[WC] TaC (space group P6₃/mmc): density of states within about 0.2 eV of the Fermi level = 0.433 states/eV per atom, mean Fermi velocity = 6.215 10⁵ m/s
[optB86b-vdW] ordered PdNiGe₀.₅Si₁.₅ (space group Pm), +3% isotropic strain within the (001) plane: density of states within about 0.2 eV of the Fermi level = 0.263 states/eV per atom
[DFT-PBEsol] MnCo₄Ni₃ (space group P-4m2), biaxially strained by +1.6% in the (100) plane, cell otherwise fixed: density of states within about 0.2 eV of the Fermi level = 1.134 states/eV per atom, spin polarisation near the Fermi level = -39.90 %, largest spin moment on one atom = 2.830 μB, energy relative to the unstrained cell = 7.112 meV/atom, mean in-plane stress, positive in tension = 6.770 GPa
[PW91] VIr₂NiSi₄ (space group Pm), lattice parameters set to TiIr₂NiSi₄ values: density of states within about 0.2 eV of the Fermi level = 0.493 states/eV per atom
[DFT-PBEsol] TiOHCl (space group Pmm2), biaxially strained by +1.6% in the (001) plane, cell otherwise fixed: density of states within about 0.2 eV of the Fermi level = 0.401 states/eV per atom, mean Fermi velocity = 2.282 10⁵ m/s, spin polarisation near the Fermi level = -4.76 %, largest spin moment on one atom = 0.927 μB, energy relative to the unstrained cell = 2.765 meV/atom, mean in-plane stress, positive in tension = 2.608 GPa
[DFT-PBEsol] ScCrGa₂ (space group Pmmm), lattice parameters set to ScNbGa₂ values: density of states within about 0.2 eV of the Fermi level = 0.864 states/eV per atom, mean Fermi velocity = 2.874 10⁵ m/s, spin polarisation near the Fermi level = -1.02 %, largest spin moment on one atom = 2.841 μB
[DFT-PBE] CSi₇ (space group Pm), [100] axis strained by -4.5%, remaining dimensions unchanged: density of states within about 0.2 eV of the Fermi level = 0.093 states/eV per atom, energy relative to the unstrained cell = 29.59 meV/atom, uniaxial stress, positive in tension = -12.09 GPa
[DFT-PBE] ZnPb (space group R-3m): density of states within about 0.2 eV of the Fermi level = 0.440 states/eV per atom, mean Fermi velocity = 12.68 10⁵ m/s
[optB88-vdW] TiSSe (space group P3m1): density of states within about 0.2 eV of the Fermi level = 0.200 states/eV per atom, mean Fermi velocity = 3.319 10⁵ m/s
[LAK] NbZn₃ (space group Pm-3m), lattice parameters set to MnZn₃ values: density of states within about 0.2 eV of the Fermi level = 0.317 states/eV per atom, mean Fermi velocity = 5.843 10⁵ m/s
[revTPSS] InScO₃ (space group Pm-3m), lattice parameters set to InAlO₃ values: density of states within about 0.2 eV of the Fermi level = 0.289 states/eV per atom
[r2SCAN+rVV10] WPt₃Si₄ (space group Pm): density of states within about 0.2 eV of the Fermi level = 0.395 states/eV per atom
[revPBE] LaRh₃B (space group Pm-3m), under uniaxial strain of +1.5% in the [001] direction: density of states within about 0.2 eV of the Fermi level = 0.787 states/eV per atom, energy relative to the unstrained cell = 2.347 meV/atom, uniaxial stress, positive in tension = 3.078 GPa
[DFT-PBE] MnSe (space group P63/mmc), +3.6% biaxial strain in the (11-20) plane, other dimensions held (remark: not the ground state): density of states within about 0.2 eV of the Fermi level = 0.607 states/eV per atom, mean Fermi velocity = 4.138 10⁵ m/s, spin polarisation near the Fermi level = 9.65 %, largest spin moment on one atom = 3.883 μB
[DFT-PBE] Fe₃CoB₄ (space group Pm): density of states within about 0.2 eV of the Fermi level = 0.697 states/eV per atom, spin polarisation near the Fermi level = -71.16 %, largest spin moment on one atom = 1.298 μB
[DFT-PBEsol] SnTiN₂ (space group R-3m): density of states within about 0.2 eV of the Fermi level = 0.175 states/eV per atom, mean Fermi velocity = 2.875 10⁵ m/s
[LAK] CoPt2Si6 (space group Immm), at 2.5 GPa: density of states within about 0.2 eV of the Fermi level = 0.144 states/eV per atom
[DFT-PBEsol] CoNiSi4 (space group R-3m), +1.5% uniaxial strain along [0001]: density of states within about 0.2 eV of the Fermi level = 0.182 states/eV per atom, energy relative to the unstrained cell = 2.497 meV/atom, uniaxial stress, positive in tension = 4.234 GPa
[PW91] TaGe (space group F-43m): density of states within about 0.2 eV of the Fermi level = 0.823 states/eV per atom, mean Fermi velocity = 3.793 10⁵ m/s
[DFT-PBE] CoTiSn (space group P6₃/mmc), +1.5% isotropic strain within the (10-10) plane: density of states within about 0.2 eV of the Fermi level = 0.945 states/eV per atom, energy relative to the unstrained cell = 3.485 meV/atom, mean in-plane stress, positive in tension = 2.492 GPa
[DFT-r2SCAN] C16 Zr2Ni (space group I4/mcm): density of states within about 0.2 eV of the Fermi level = 0.942 states/eV per atom
[vdW-DF] Ti3PtSi4 (space group Pm): density of states within about 0.2 eV of the Fermi level = 0.622 states/eV per atom
[DFT-r2SCAN] Hf₂CH (space group R-3m): density of states within about 0.2 eV of the Fermi level = 0.482 states/eV per atom, mean Fermi velocity = 4.467 10⁵ m/s
[DFT-PBE] Li₄AgCuBi₂ (space group R3m): density of states within about 0.2 eV of the Fermi level = 0.060 states/eV per atom
[DFT-PBE] CuIn₄ (space group I4/mmm), [001] axis strained by +3%, remaining dimensions unchanged: density of states within about 0.2 eV of the Fermi level = 0.423 states/eV per atom, uniaxial stress, positive in tension = 1.123 GPa
[DFT-PBEsol] AgCuAl₂ (space group Pmmm): density of states within about 0.2 eV of the Fermi level = 0.251 states/eV per atom, mean Fermi velocity = 11.03 10⁵ m/s
[DFT-PBE] MgAl₃ (space group Cmmm): density of states within about 0.2 eV of the Fermi level = 0.393 states/eV per atom
[DFT-PBE] RuIr (space group P4/mmm): density of states within about 0.2 eV of the Fermi level = 0.936 states/eV per atom, mean Fermi velocity = 6.862 10⁵ m/s
[rSCAN] TaNb4P5 (space group C2/m): density of states within about 0.2 eV of the Fermi level = 0.608 states/eV per atom
[WC] NbSiC₂ (space group P6₃mc): density of states within about 0.2 eV of the Fermi level = 0.431 states/eV per atom
[DFT (LDA)] AgSbSe₂ (space group R-3m) (remark: doubtful): density of states within about 0.2 eV of the Fermi level = 0.135 states/eV per atom
[DFT-PBEsol] HfTaC₂ (space group P4/mmm): density of states within about 0.2 eV of the Fermi level = 0.268 states/eV per atom, mean Fermi velocity = 8.022 10⁵ m/s